When K2CuFeC6N6 [C2/m] is calculated with r²SCAN, the magnitude of the Cu quadrupole coupling constant is 85.0 MHz, the highest nuclear quadrupole resonance frequency of copper is 42.5 MHz, the iron electric field gradient (Vzz) is 0.79 ×10²¹ V/m² and the Fe-site field-gradient asymmetry parameter is 0.59.

We ran r²SCAN on Re2Gd2Si2B [C2/m] and found that its magnitude of the Re quadrupole coupling constant is 374 MHz, its highest nuclear quadrupole resonance frequency of rhenium is 112 MHz, its silicon electric field gradient (Vzz) is 2.59 ×10²¹ V/m², its Si-site field-gradient asymmetry parameter is 0.38, its boron electric field gradient (Vzz) is -2.09 ×10²¹ V/m² and its B-site field-gradient asymmetry parameter is 0.57.

We ran r²SCAN on AgCuLa2Si2 [P-6m2] and found that its magnitude of the Cu quadrupole coupling constant is 44.3 MHz, its highest nuclear quadrupole resonance frequency of copper is 22.1 MHz, its silver electric field gradient (Vzz) is 22.2 ×10²¹ V/m² and its Ag-site field-gradient asymmetry parameter is 0.00.

We ran r²SCAN on PdNiGe2 [Pmc2_1] and found that its magnitude of the Pd quadrupole coupling constant is 46.6 MHz and its highest nuclear quadrupole resonance frequency of palladium is 12.9 MHz.